DFT results

Crystal; Symmetry; System; Functional; Result
Pb4S2TeSe; Pm, No. 6; -; rVV10; mean atomic volume 30.9 Å³/atom
magnesium silicon nitride; P3m1, No. 156; +1% biaxial strain in the (0001) plane; DFT-PBE; "E(ε) − E(0) 2.384 meV per atom; average in-plane normal stress (+ tensile, − compressive) 3.454 GPa"